{"formula": "Cu4TeS3", "sg": "I-42m", "xc": "r2SCAN+rVV10", "volume per atom [Å^3/atom]": 18.6}
{"formula": "SrCuScTe3", "sg": "Cmcm", "case": "temperature: 600, bands: hse06, carriers: electrons, doping: 19", "xc": "perturbation theory (r2SCAN)", "high-frequency dielectric constant used as input to AMSET": 9.9}
{"formula": "GeS", "sg": "C2/m", "experiment": "GeS (orthorhombic, Pnma): formation enthalpy = -69 kJ/mol, or -0.358 eV/atom", "xc": "r2SCAN+rVV10", "formation enthalpy [eV atom⁻¹]": -0.23}
{"formula": "Co5V3TiScLi3Ge5", "sg": "Cm", "xc": "optB86b-vdW", "formation enthalpy [eV atom⁻¹]": -0.46}